DFT results

formula, space group, experiment, theory, formation energy [eV atom⁻¹]
SnI2, P-3m1, SnI2 (C2/m): formation enthalpy = -143.9 kJ/mol (298.15 K), optB86b-vdW, -0.52
MgPd₆BBi, "F4̄3m, #216", -, r2SCAN, -0.40
SrTb₂MgO₅, "Immm, #71", -, r2SCAN, -3.42
Li₃CuGeS₄, "P4̄2m, #111", -, rev-vdW-DF2, -0.81